Computed values

## LiBeSi2P (space group P3m1), temperature: 300, carriers: holes, doping: 19
r2SCAN's bands with HSE06's correction to the gap (without spin-orbit coupling) results
calculated band gap of the band structure used: 1.31 eV

## Li2ThN2 (space group P-3m1), temperature: 300, carriers: holes, doping: 19
r2SCAN's bands with HSE06's correction to the gap (without spin-orbit coupling) results
calculated band gap of the band structure used: 3.27 eV